When Ga-site Pt in GaN (net spin 2 μB at charge +1 and 3 μB at charge 0) is calculated with HSE06 (remark: such energies were too low in their lab check), the vertical emission energy for radiative electron capture at charge state +1 is 1.62 eV, the vertical optical ionization energy, electron to the conduction band, initial charge state 0 is 2.73 eV, the vertical emission energy for recombination of a valence band hole with the defect in charge state 0 is 0.48 eV and the E$_{abs}$ for hole photoemission to the valence band from q = +1 (vertical) is 1.60 eV.
When antisite N on the Si sublattice in beta-Si$_{3}$N$_{4}$ in #176 (net spin 0 μB at charge +1 and 1 μB at charge 0) is calculated with r2SCAN (remark: such energies were too low in their lab check), the vertical emission energy for radiative electron capture at charge state +1 is 2.27 eV and the E$_{abs}$ for hole photoemission to the valence band from q = +1 (vertical) is 2.72 eV.